{"formula": "BaAgInSn2", "sg": "I4mm", "xc": "the bands' velocities (r2SCAN, with PBEsol's spin-orbit correction)", "plasma energy in r2SCAN, with any correction for spin-orbit coupling [eV]": 5.12}